DFT results

Calculations on Co on Zr's site in Zr2WO4(PO4)2 (Pbcn) with r²SCAN with HSE06 band edges (remark: further charges may be stable) yield an unpaired electron count at charge +1 of 4, an unpaired electron count at charge 0 of 5, an unpaired electron count at charge -1 of 4 and an unpaired electron count at charge -2 of 3.
With r²SCAN+rVV10 with HSE06 band edges, we obtain for nitrogen substituting for oxygen in C10H12La2O16 (#14) (site 4e at 0.03 0.7 0.1) a zero-phonon line for hole capture in charge state -1 of 3.35 eV, a Franck–Condon shift for hole capture at charge -1 of 0.99 eV, an average phonon energy ⟨ħω⟩ for hole trapping at a defect of charge -1 of 84 meV, a lower bound on the Huang–Rhys factor S for hole capture in charge state -1 of 11.8, a classical nonradiative hole-trapping barrier (defect charge -1 before capture) of 1.40 eV and a peak emission energy E_em for hole capture at charge -1 (if radiative) of 2.36 eV.
With r²SCAN with HSE06 band edges, we obtain for a hydrogen interstitial in 1:2 ordered perovskite barium magnesium niobate (remark: further charges may be stable) a zero-phonon line for hole capture in charge state 0 of 3.80 eV, a Franck–Condon shift for hole capture at charge 0 of 0.85 eV, an average phonon energy ⟨ħω⟩ for hole trapping at a defect of charge 0 of 78 meV, a lower bound on the Huang–Rhys factor S for hole capture in charge state 0 of 11.0, a classical nonradiative hole-trapping barrier (defect charge 0 before capture) of 2.54 eV and a peak emission energy E_em for hole capture at charge 0 (if radiative) of 2.94 eV.
Calculations on a (1 1 0)-oriented Ti3P-type Ta3Si surface (terminated by Ta over Ta and TaSi) with r2SCAN yield a surface energy per unit area of 2.43 J m⁻².
With r²SCAN with HSE06 band edges, we obtain for F on S's site in Na2Ba2UO2S4 (P-1) (site 2i at 0.32 0.66 0.82, in the growth that favours it most) a formation energy with the Fermi level at midgap of 0.54 eV.
With r²SCAN+rVV10 with HSE06 band edges, we obtain for Sn on S's site in BaSnS3 (Pnma) (site 4c at 0.47 0.25 0.1, in the growth that favours it most) a defect formation energy ΔH_D,q (q = +4, E_F = E_V) of -1.22 eV, a defect formation energy ΔH_D,q (q = +3, E_F = E_V) of -0.49 eV, a defect formation energy ΔH_D,q (q = +2, E_F = E_V) of 0.08 eV, a defect formation energy ΔH_D,q (q = 0, E_F = E_V) of 2.22 eV, a defect formation energy ΔH_D,q (q = -1, E_F = E_V) of 3.71 eV and a defect formation energy ΔH_D,q (q = -2, E_F = E_V) of 5.33 eV.
With r2SCAN, we obtain for a (10-11)-oriented In2Pd4LaSr surface (#187) (terminated by Pd over Pd and, on the other side, terminated by In over Pd) a mean surface excess energy per unit area of 1.06 J m⁻² and an average tensile surface stress (τ_11 + τ_22)/2 of 0.7 N/m.
With r2SCAN, we obtain for a neutral vacant germanium site in CrB-type YGe (Ge-rich) a defect formation enthalpy ΔH_f of 2.53 eV.
With r²SCAN with HSE06 band edges, we obtain for Bi vacancy in Sr2Bi2O5 (P21/m) (site 2e at 0.62 0.25 0.04) an unpaired electron count at charge +3 of 0.00, an unpaired electron count at charge +2 of 1, an unpaired electron count at charge +1 of 0.00, an unpaired electron count at charge 0 of 1, an unpaired electron count at charge -1 of 0.00 and an unpaired electron count at charge -3 of 0.00.
With r²SCAN+rVV10, we obtain for a random alloy of Ti3Te2Se2 (C2/m) a mean abs. μ_spin in Ti spheres of 0.77 Bohr magnetons.
Calculations on iron substituting for germanium in BeAg2GeS4 (#82) (in the growth that favours it most) with r²SCAN with HSE06 band edges (remark: further charges may be stable) yield a formation energy with the Fermi level at midgap of 0.44 eV.
With r2SCAN, we obtain for a (0 0 1)-oriented RhNbSi surface (#62) (terminated by Nb over Si) a surface energy per unit area of 2.91 J m⁻².
Calculations on a (1 1 0)-oriented Cu3Au-type SnPt3 surface (terminated by a half-occupied layer of PtSn over 2 Pt) with r2SCAN yield a WF of 4.92 eV.
With r2SCAN, we obtain for a (1 0 0)-oriented Rh5Ti3 surface (#55) (terminated by Rh over Ti) an outward displacement of the outermost Rh atoms relative to the slab centre of -0.21 Å.
With r2SCAN, we obtain for a (1 0 0)-oriented chi-Fe5C2 surface (terminated by a half-occupied layer of Fe over Fe and C) an outward displacement of the outermost Fe atoms relative to the slab centre of -0.14 Å.
With r2SCAN, we obtain for a (10-10)-oriented SnNiY surface (#189) (terminated by a half-occupied layer of SnNiY over Sn) a direction-averaged surface stress (tensile positive) of 1.2 N/m.
With r²SCAN with HSE06 band edges, we obtain for Cl on O's site in Cu2WO4 (P-1) (site 2i at 0.49 0.45 0.66) an unpaired electron count at charge +1 of 0.00, an unpaired electron count at charge 0 of 1 and an unpaired electron count at charge -1 of 0.00.
With r2SCAN, we obtain for migration of the antimony interstitial in GaP (gallium phosphide) (#216) (zinc-blende, +1 charge state) an E_mig for 3D diffusion of 1.25 eV.
Calculations on CdAsP (#24) with r²SCAN with HSE06 band edges yield a p-type Fermi-level pinning energy relative to the valence band maximum of 0.00 eV and an n-type doping limit (E_CBM − E_F) of -0.36 eV.
Calculations on the complex formed by boron substituting for aluminum and hafnium substituting for aluminum in 2H-aluminum nitride with HSE06 yield a (2+/1+) double donor level above the valence band of 0.18 eV, a (2+/1+) double donor level below the conduction band of 5.41 eV, a (1+/0) donor level above the valence band of 4.70 eV, a (1+/0) donor level below the conduction band of 0.90 eV, a (0/1−) acceptor level above the valence band of 5.06 eV and a (0/1−) acceptor level below the conduction band of 0.54 eV.
Calculations on a random mixed crystal of Ca(CuxRh1−x)2Si2 (x = 0.25) (#139) with r2SCAN yield a mean Cu–Si NN distance of 2.39 Å and a mean Rh–Si NN distance of 2.38 Å.
With r²SCAN with HSE06 band edges, we obtain for a vacant nitrogen site in MgSnN2 (magnesium tin nitride) (#122) (in equilibrium with the phases into which the crystal would decompose) a defect formation energy ΔH_D,q (q = +3, E_F = E_V) of -0.60 eV, a defect formation energy ΔH_D,q (q = +2, E_F = E_V) of -0.61 eV, a defect formation energy ΔH_D,q (q = +1, E_F = E_V) of -0.36 eV and a defect formation energy ΔH_D,q (q = 0, E_F = E_V) of 1.79 eV.
Calculations on C on O's site next to Si on In's site in bixbyite In2O3 (Ia-3) with HSE06 (remark: C_O–Si_In(+4) has rearranged away from the named sites; the host may rearrange around C_O(+4)) yield a pairing energy for C_O^{••••} + Si_In^{•} + e⁻ ⇌ (C_O-Si_In)^{••••} (positive if bound) of 1.41 eV.
Calculations on a neutral vacant oxygen site in Nb2CaO4 (#57) (site 4d at 0.49 0.64 0.25, O-rich) with r2SCAN yield a defect formation enthalpy ΔH_f of 5.96 eV.